Formula, Case, Theory, Remark, Result
reaction Cu(P(CH3)3)(acac)(g) + 1/2 [Al(N(CH3)2)3]2(g) → Cu(s) + Al(N(CH3)2)2(acac)(g) + P(CH3)3(g) + CH3NCH2(g) + 1/2 H2(g), acac: acetylacetonate, ωB97M(2) with measured sublimation enthalpies, the same calculation in ωB97M-V missed its lab check, ΔH_298K for the reaction 0.57 eV
adsorbed NH2 on the iridium (211) surface already bearing 1.6 methylcyclopentadienyl groups per square nanometer, slab cell with a surface area of 1.82 nm², optB88-vdW//rev-vdW-DF2, the same calculation in rev-vdW-DF2 missed its lab check on clean surfaces; the clean surface's cell may differ in width, shift in adsorption energy vs. the clean surface (positive if weaker) 0.18 eV